Calculated properties

formula  space group  case  functional  remark  result
reaction RhCp(CO)* → Rh(Cp)* + CO* on Rh(100)  -  -  harmonic transition-state theory on optB88-vdW//rev-vdW-DF2  the same calculation in rev-vdW-DF2 missed its lab check on barriers  log10 of the backward rate constant in site⁻¹ s⁻¹ at 300 °C and unit coverages 10.7
homogeneous gas-phase ligand metathesis Pt(CH₃)₂(CO)₂ + SiH₃N(CH₃)₂ → Pt(N(CH₃)₂)(CH₃)(CO)₂ + SiH₃CH₃  -  -  ωB97X-D3(BJ)  -  singlet TS entropy relative to isolated reactants (T = 298 K, p = 1 bar) -228.6 J/(mol K); ΔZPE‡ (singlet, relative to separated reactants) 8.9 kJ/mol
WC  #187  WC prototype, relaxed (0001)[11̄00] shear at constant hydrostatic pressure P = −2 GPa, stress and strain referenced to the unsheared state at that pressure  r2SCAN meta-GGA  -  τ_true(γ = 15.5%) 35.7 GPa; τ_true(γ = 17.5%) 34.8 GPa; τ_true(γ = 21%) 31.3 GPa
Sn solute atom at the [001] symmetric tilt Σ5 (310) grain boundary in face-centred cubic Ir  -  solute swapped for an Ir atom 2.9 Å from the plane of the boundary, one per 0.94 nm² of boundary area  r2SCAN meta-GGA  this method missed its lab check  energy change on moving the solute from a substitutional site in bulk Ir to the segregation site 0.05 eV
amorphous In-Ga oxide (In:Ga = 3:1)  -  O atom (bonded to 4 In; 3.46 Å from the defect) at an O vacancy (charge +2; the missing O was bonded to 2 In and 2 Ga; nearest metals Ga at 2.0 Å, Ga at 2.1 Å, In at 2.6 Å, In at 2.7 Å and In at 3.6 Å)  HSE06 on r2SCAN geometries  such values missed their lab check; a learned potential made the glass  ¹⁷O C_Q -1.68 MHz
the aqueous cleavage of the Y-O bond of Y(OH)2(H2O)-OSi(OH)3 (a cluster model of a silicate of Y) by F⁻  -  3 further explicit waters, etchant at 1 mol/L, a path on which the metal first binds the new group  r2SCAN-D4/SMD//B3LYP-D4  this method missed its lab check; includes the metal's uptake of water; the metal may hold too few waters; forms with a further bridge, which can be much lower, were left out  Gibbs free energy of the first transition state (Y-F bond formation) relative to the separated reactants at 25 °C -22.8 kJ/mol; Gibbs free energy change from the separated reactants to the bond-intact intermediate bearing a new non-water ligand on the metal center at 25 °C -58.7 kJ/mol; free energy of the second transition state (Y–O bond breaking) relative to the isolated reactants at 25 °C -30.6 kJ/mol; Gibbs energy ΔG of the post-reactive complex relative to the reactants at infinite separation (25 °C) -53.0 kJ/mol
gaseous Si(NMe2)2(OEt)  -  name: bis(dimethylamido)(ethoxo)silicon  binary-encounter-Bethe (BEB) theory on G0W0 levels//ωB97X-D3(BJ)  this method missed its lab check  peak total electron-impact ionisation cross-section 28.4 Å²
a-InGaO (In:Ga = 1:2)  -  O atom (bonded to 3 Ga; 3.44 Å from the defect) at an O vacancy (charge 0; the missing O was bonded to 1 In and 2 Ga; nearest metals In at 1.7 Å, Ga at 1.8 Å, Ga at 2.8 Å, Ga at 3.1 Å and In at 3.3 Å)  LAK on r2SCAN geometries  such values missed their lab check; a learned potential made the glass; includes a lasting rearrangement of the glass  ¹⁷O C_Q 5.71 MHz
bare Al(111)  -  intact adsorbed SiHCl3, coverage 0.91 per nm²  r2SCAN on r2SCAN+rVV10 geometries  partly dissociated, with a bond stretched by over 18%; at best metastable, as a reacted form is lower  electron work function (EWF) with adsorbate 4.79 eV
aqueous etch step in which water breaks the Si-O bond of the Al-silicate cluster SiF₃-OAl(OH)₂(H₂O) with the aid of H₃PO₄  -  3 extra explicit H2O, [etchant] = 1 M, associative pathway  r2SCAN-D4/SMD//B3LYP-D4  this method missed its lab check; the change with temperature is unreliable; the metal has fewer neighbors than in many solids, so may react far more easily than its film; the metal may hold too few waters; forms with a further bridge, which can be much lower, were left out  log10 of the per-bond transition state theory rate in s⁻¹ at 80 °C in 1 M etchant 5.1; log10 of the per-bond transition state theory rate in s⁻¹ at 160 °C in 1 M etchant 6.2
silicon (100)-(2×1) with a single chlorine on each dimer atom  -  etch step Cl(g) → Cl (on its neighbour Si), with the surface's Si-Si parted (the first reaction of Cl• near the C-Si back bond of (*Si)2CCl2; once the site has reacted with 1 Cl2; C in place of the reacting Si atom), surface unit cell of 1.18 nm²  r2SCAN+rVV10  a structure isn't fully relaxed; includes the strain of a crowded layer; its electronic state is in doubt; the etchant has already bound at the start; the saddle may be that of another motion  zero-point correction to the activation barrier (from an intermediate) -0.03 eV
beta-Ga2O3  C2/m  Mg on Ga's site, charge -1, at a 6-fold site of Ga, Cs symmetry, atom: the defect's Mg, with 6 O as neighbours  RPBE at r2SCAN's lattice  -  largest wavenumber from the one-atom partial Hessian (rest of the lattice frozen) 401 cm^-1
Ge dangling bond back-bonded to three Si atoms near the SiO₂/relaxed Si₀.₇₅Ge₀.₂₅(001) interface  -  0.5 Å into the Si0.75Ge0.25 from interface 2, total charge +1, reaction: Ge-H + H in a bond of the channel → bare Ge + H2  r2SCAN meta-GGA  one path at one site in one model; may include a change elsewhere in the stack; the reactants have a lower arrangement; the same calculation in HSE06 missed its lab check  forward activation energy 1.38 eV; ΔE = E_final − E_initial 0.82 eV
(1̄11) surface of monoclinic HfO₂, hydroxylated with 2.3 terminal and 2.3 bridging OH plus 2.3 H₂O per nm²  -  reaction O-H* + HfCl4 → O-HfCl3* + HCl (first ligand exchange), 1.31 nm² surface cell  r2SCAN+rVV10  not checked against measurements  reaction energy from separated reactants to separated products at the most favorable site found -2.00 eV
bare Ru(0001)  -  band of the twist of CH2 bonded to three Ru (mixed with the antisymmetric Ru-C stretch of CH2 bonded to three Ru; one mode per cell) at the reacting site after the step Me* → CH2* + H* (earlier: Me is adsorbed alone), 1.0 nm² cell  r2SCAN+rVV10  the product may have lower forms  participation of the named motion in the band 55 %
Sn substituting for Ga, with H added, near the a-HfO₂/a-InGaZnO₄ interface  -  2.4 Å into the a-InGaZnO₄ from interface 2  HSE06 hybrid DFT  one site in one model  net spin moment of the cell at charge +2 0.00 Bohr magnetons
bare zinc-blende ZnS(110)  -  Cl atom (bonded to Mo; one of 2 alike) of intact adsorbed MoO2Cl2, at a coverage of 0.82/nm²  HSE06 ΔSCF on r2SCAN+rVV10 geometries  not checked against measurements; less sure, as electrons probably drifted into a level that the hole pulls down  Cl 2p3/2 XPS chemical shift referenced to the Cl atom bonded to Mo in the free MoO₂Cl₂ molecule -2.15 eV
Co  #194  fully relaxed (112̄2)[112̄3̄] shear deformation  DFT (PBEsol)  -  τ_true(γ = 1.4%) 1.98 GPa; τ_true(γ = 3.5%) 4.86 GPa; τ_true(γ = 7%) 9.03 GPa; τ_true(γ = 8.8%) 10.5 GPa; τ_true(γ = 10.5%) 11.4 GPa; τ_true(γ = 11.2%) 11.4 GPa
diamond-cubic Ge  -  complex of a lithium interstitial defect and a gallium substitutional, at the measured lattice, charge 0, atom: Ge with 3 Ge at 2.44 to 2.48 Å, 1 Ga at 2.47 Å and 1 Li at 2.78 Å, 2.5 Å from the defect  r2SCAN meta-GGA  -  ground-state Bader charge of Ge -0.17 e; Ge Bader charge variation ΔQ with respect to the perfect lattice -0.17 e
amorphous SiO₂ bearing 1.4 free OH groups per nm²  -  ligand transfer O* + TaF5 → O-TaF4* + F*, which hands F to a top Si atom (originally bonded to 4 O), surface unit cell of 1.45 nm²  r2SCAN+rVV10  not checked against measurements; one patch of a glass that a learned potential made; the site is in a strained three-membered ring; the surface is metastable, as it has a lower form  ΔE_ads before reaction (negative if bound) -1.36 eV; minimum ΔE_rxn over the sites sampled (separated reactants → product) -2.51 eV
a Ga dangling bond (backed by two As and one O) with added O near the interface of Al2O3 on cation-terminated In0.5Ga0.5As(001)  -  0.4 Å into the In0.5Ga0.5As from interface 1, the upper cation-terminated (001) face of In0.5Ga0.5As against Al2O3  HISS  one site in one model; one charge is only metastable; a lower structure may be missing; the passivant also bonds to other atoms; includes a wider rearrangement of the stack; the same calculation in HSE06 missed its lab check  ε(0/-1) − E_VBM, In₀.₅Ga₀.₅As -0.13 eV
orthorhombic Hf₀.₅Zr₀.₅O₂ MIM structure (W(001) electrodes, O excess of 6.0 atoms/nm²)  -  Zr atom (bonded to 7 O at 2.06 to 2.28 Å; bonded to the added O; 2.7 Å into the orthorhombic Hf0.5Zr0.5O2 from the electrode's outer plane that the polarization points towards) at interstitial O (1.9 Å into the orthorhombic Hf0.5Zr0.5O2 from the electrode's outer plane that the polarization points towards) in a stack  r2SCAN ΔSCF  atoms' shifts narrowly missed their lab check; one small model of the interface; the stack has a lower, rebuilt form; includes a wider rearrangement of the stack; a final state screened by an electron from the metal, up to 1 eV under the poorly screened one; the oxide's binding energies are probably too high  Zr 3d binding energy relative to gas-phase ZrF₄ (solid referenced to the Fermi level, gas to the vacuum level) -9.34 eV
BN  F-43m  Si on B's site next to a vacancy of N, charge +1, spin 1/2, about Cs symmetry, nucleus: N with 4 B at 1.52 to 1.56 Å, 1.52 Å from the atom with the most spin, mean of 2 alike  HSE06 hybrid DFT  -  ¹⁴N isotropic hyperfine coupling constant 9.98 MHz; ¹⁴N anisotropic hyperfine constant b (A∥ = a + 2b) 2.25 MHz; e²Qq/h (¹⁴N) 0.17 MHz; nuclear quadrupole coupling asymmetry η 0.38; site spin magnetisation (Voronoi-cell integration) 0.038 electrons; integrated s spin density inside the atomic PAW sphere 0.003 electrons
a-InGaO (In:Ga = 1:5)  -  O atom (bonded to 3 Ga; 3.24 Å from the defect) at an O vacancy holding one H (charge -1; as H on metal; the missing O was bonded to 1 In and 2 Ga; nearest metals Ga at 1.7 Å, In at 1.8 Å, Ga at 2.2 Å, Ga at 3.2 Å and Ga at 3.3 Å)  r2SCAN meta-GGA  not checked against measurements; a learned potential made the glass; metals trap two of the electrons, and in HSE06 such forms are almost never as stable as charge +1; without the cell's charged background, about 0.2 eV higher per unit of positive charge; with the core hole its sign may differ  O 1s XPS binding energy shift (initial-state approximation) referenced to the mean of all O sites in the defect-free film 0.00 eV; initial-state ΔBE(O 1s) vs. the same atom without the defect 0.04 eV
a-InZnO (In:Zn = 1:3)  -  In atom (bonded to 5 O at 2.06 to 2.28 Å), melt-quench model no. 5, without defects  r2SCAN meta-GGA  such values missed their lab check, which had only other elements; a learned potential made the glass  ¹¹⁵In nuclear quadrupole coupling constant (C_Q) -226 MHz; asymmetry parameter of the nuclear quadrupole interaction 0.36
Si(001) with an overlayer of SiO₂ (model 3)  -  Si atom (bonded to 3 O at 1.61 to 1.65 Å and 1 Si at 2.53 Å; 1.3 Å from the defect's centre; 5.6 Å into the amorphous SiO2 from the other interface) at an O vacancy (charge 0; 5.6 Å into the amorphous SiO2 from the interface) in a stack  HSE06 ΔSCF  atoms' shifts narrowly missed their lab check; one small model of the interface; the frozen core made Si's shifts 12% too large in test molecules  Si 2p CLS vs. the same atom with the defect absent -0.62 eV
Ga on Si's site near the interface of pseudomorphic Si0.75Ge0.25 on Si(001)  -  interface 1, 2.1 Å into Si₀.₇₅Ge₀.₂₅, 4×Si coordination  TASK  one site in one model; shallow levels aren't counted  q (E_VBM ≤ EF ≤ E_CBM, Si₀.₇₅Ge₀.₂₅) -1 e
wurtzite AlN  #186  substitutional potassium on the aluminum site, charge +1, spin 3/2, about C3v symmetry, nucleus: Al with 4 N at 1.86 to 1.89 Å, 1.89 Å from the atom with the most spin, mean of 6 alike  DD-PBE0 on HSE06 geometries  a state with opposed spins is lower; the ground state is unsure; the isotropic part lacks core polarization  isotropic component of the aluminum-27 hyperfine interaction -9.33 MHz; axial part b of the aluminum-27 hyperfine interaction (A∥ = A_iso + 2b) 0.26 MHz
reaction AlH* → Al* + H* on the Al/Ru-terminated RuAl(110) surface  -  -  RPBE//rev-vdW-DF2  -  Ea from the adsorbed reactant 0.02 eV
SnO2 (P42/mnm) with I on 3.12% of the O sites (1.7×10²¹ cm⁻³)  -  periodic array of neutral dopants, at the undoped r2SCAN lattice, site symmetry m, no spin-orbit coupling  TASK on r2SCAN geometries  the same calculation in HSE06 missed its lab check; the host is distorted throughout the cell; another form is close in energy, and other methods may prefer it  calculated change in the gap between the host-like VBM and CBM on doping 0.187 eV
β-Si₃N₄ (0001) facet functionalized with OH at 6.0/nm² and NH at 6.0/nm²  -  C atom (bonded to 3 H and Al; one of 2 alike) of intact adsorbed AlMe2Cl, at a coverage of 0.67/nm²  HSE06 ΔSCF on r2SCAN+rVV10 geometries  not checked against measurements; the surface is metastable, as it has a lower form; a bond of the surface opens  C 1s binding energy shift relative to C bonded to 3 H and Al in gas-phase AlMe2Cl -1.99 eV
amorphous oxide with a metal composition of In:Ga:Zn = 2:3:1  -  O atom (bonded to 1 In and 2 Ga; 2.33 Å from the defect) at interstitial H (charge -1; as a hydroxyl; nearest metals Zn at 2.3 Å, Ga at 2.5 Å, In at 2.7 Å, In at 3.0 Å and Ga at 3.1 Å)  r2SCAN meta-GGA  not checked against measurements; a learned potential made the glass; it may ionize in a larger cell; metals trap two of the electrons, and in HSE06 such forms are almost never as stable as charge +1; includes a lasting rearrangement of the glass; without the cell's charged background, about 0.2 eV higher per unit of positive charge; with the core hole its sign may differ  O 1s XPS binding energy shift (initial-state approximation) referenced to the mean of all O sites in the defect-free film -0.02 eV; initial-state ΔBE(O 1s) vs. the same atom without the defect -0.22 eV